Computed values

LAK on r²SCAN geometries gives a Ga atom (bonded to 4 O; 2.64 Å from the defect) at interstitial H (charge -1; as a hydroxyl; nearest metals Ga at 2.4 Å, Ga at 2.6 Å, Ga at 2.6 Å, Ga at 2.7 Å and Ga at 2.8 Å) in Ga2O3 in the amorphous state (remark: such values missed their lab check; a learned potential made the glass; metals trap two of the electrons; includes a lasting rearrangement of the glass) a quadrupole coupling C_Q of ⁷¹Ga of -8.1 MHz.
DFT (r2SCAN) gives a Ga atom (bonded to 5 O; 2.45 Å from the defect) at interstitial H (charge -1; as a hydroxyl; nearest metals Ga at 2.3 Å, Ga at 2.5 Å, Ga at 2.5 Å, Ga at 2.9 Å and In at 3.3 Å) in amorphous In-Ga-Zn-O (In:Ga:Zn = 1:4:1) (remark: such values missed their lab check; a learned potential made the glass; metals trap two of the electrons, and in HSE06 such forms are almost never as stable as charge +1; includes a lasting rearrangement of the glass; the sign means little, as η is near 1) a quadrupole coupling C_Q of ⁷¹Ga of -23.3 MHz and a field-gradient asymmetry η of 0.98.
DFT (r2SCAN) predicts that a Ga atom (bonded to 5 O at 1.87 to 2.01 Å) in amorphous GaZnO_x (Ga/Zn = 5/1) (quenched structure 6, no defects) (remark: such values missed their lab check; a learned potential made the glass; the sign means little, as η is near 1) has a quadrupole coupling C_Q of ⁷¹Ga of -8.0 MHz and a field-gradient asymmetry η of 0.99.
DFT (r2SCAN) gives a Ga atom (with a share of the trapped electrons; neighbours O at 1.88, 1.93 and 1.98 Å; H at 2.05 Å; nearest metal Ga at 2.42 Å; 1.47 Å from the defect) at an O vacancy holding one H (charge -1; as H on metal; the missing O was bonded to 3 Ga; nearest metals Ga at 1.5 Å, Ga at 1.7 Å, Ga at 2.1 Å, Zn at 3.6 Å and Ga at 3.6 Å) in amorphous Ga-Zn oxide (Ga:Zn = 2:1) (remark: such values missed their lab check; a learned potential made the glass; metals trap two of the electrons) a quadrupole coupling C_Q of ⁷¹Ga of -24.2 MHz and a field-gradient asymmetry η of 0.54.
LAK on r²SCAN geometries predicts that a Ga atom (bonded to 5 O; 3.19 Å from the defect) at an O vacancy with one H 2.4 Å away (charge -1; as H on metal; the missing O was bonded to 1 Ga and 2 Zn; the metals nearest to the vacant site are Ga at 1.4 Å, Zn at 1.6 Å, Zn at 1.7 Å, Ga at 3.3 Å and Ga at 3.4 Å) in amorphous GaZnO_x (Ga/Zn = 1/1) (remark: such values missed their lab check; a learned potential made the glass; metals trap two of the electrons) has a quadrupole coupling C_Q of ⁷¹Ga of 19.3 MHz.
LAK on r²SCAN geometries gives a Ga atom (bonded to 5 O; 2.42 Å from the defect) at interstitial H (charge -1; as H on metal; nearest metals Ga at 1.6 Å, Ga at 2.3 Å, Ga at 2.4 Å, Ga at 2.9 Å and In at 3.2 Å) in amorphous InGaO_x (In/Ga = 1/5) (remark: such values missed their lab check; a learned potential made the glass; usually not the lowest form at this charge) a quadrupole coupling C_Q of ⁷¹Ga of 20.7 MHz.
HSE06 on r²SCAN geometries gives a Ga atom (bonded to 5 O; 3.75 Å from the defect) at interstitial H (charge -1; as H on metal; nearest metals Ga at 1.7 Å, In at 1.9 Å, In at 2.9 Å, In at 3.2 Å and Ga at 3.6 Å) in amorphous InGaO_x (In/Ga = 2/1) (remark: such values missed their lab check; a learned potential made the glass; usually not the lowest form at this charge; the sign means little, as η is near 1) a quadrupole coupling C_Q of ⁷¹Ga of 14.1 MHz.
LAK on r²SCAN geometries gives a Ga atom (neighbours O at 1.80, 1.81, 1.89 and 1.90 Å; nearest metal Ga at 3.02 Å; 3.24 Å from the defect) at interstitial H (charge +1; as a hydroxyl; nearest metals Ga at 2.6 Å, In at 2.7 Å, In at 2.7 Å, Zn at 3.2 Å and Ga at 3.2 Å) in amorphous In-Ga-Zn oxide (In:Ga:Zn = 2:3:1) (remark: such values missed their lab check; a learned potential made the glass; includes a lasting rearrangement of the glass) a quadrupole coupling C_Q of ⁷¹Ga of 22.7 MHz and a field-gradient asymmetry η of 0.66.
LAK on r²SCAN geometries gives a Ga atom (bonded to 4 O; 3.14 Å from the defect) at interstitial H (charge -1; as a hydroxyl; nearest metals Ga at 2.5 Å, Ga at 2.6 Å, In at 2.8 Å, In at 3.0 Å and In at 3.1 Å) in amorphous InGaO_x (In/Ga = 1/2) (remark: such values missed their lab check; a learned potential made the glass; metals trap two of the electrons, and in HSE06 such forms are almost never as stable as charge +1; includes a lasting rearrangement of the glass) a quadrupole coupling C_Q of ⁷¹Ga of 13.8 MHz.